r2SCAN+rVV10 predicts that a single Ta adatom on W(110) with both in-plane lattice constants reduced by 3% has a minimum adatom–W distance in the ground-state adsorption geometry of 2.53 Å, an adatom height at the lowest-energy site, relative to the outermost atom of the clean surface of 1.98 Å, a Bader charge at the most stable site of 0.34 e and an absolute Hirshfeld spin moment of the adatom at its most stable site of 0.00 Bohr magnetons.